Calculated properties

Crystal & System & Functional & Remark & Result \\
\hline
cubic zinc monosulfide & $\mathrm{Cl_{S}}$–$\mathrm{V_{S}}$ center, defect charge of +1 & r²SCAN & - & QTAIM charge of a single Zn atom 1.2 Å away from the defect centre 0.46 e; Zn Bader charge averaged over 2 atoms located 2.7 Å from the center of the defect 0.74 e; S Bader charge averaged over 2 atoms located 3.1 Å from the center of the defect -0.93 e; Zn Bader charge averaged over 2 atoms located 3.2 Å from the center of the defect 0.97 e; S Bader charge averaged over 2 atoms located 3.2 Å from the center of the defect -0.93 e; S Bader charge averaged over 2 atoms located 4.2 Å from the center of the defect -0.93 e \\
(0001) face of wurtzite-structure ZnO after hydroxylation, carrying 5.6 OH bridges per nm² & surface Zn atom (bonded to 3 O; 1.5 Å below the adsorbate-free surface's top heavy atom) beside reacted AlMe3 (split into C2H6Al (on O) and CH3 (on Zn)), adsorption density 0.92 nm⁻² & r2SCAN on r2SCAN+rVV10 geometries & the slab has an unscreened polarization field; other products may be lower & ground-state QTAIM charge of Zn 1.25 e; Bader charge of Zn with the core hole (hole charge included) 1.83 e \\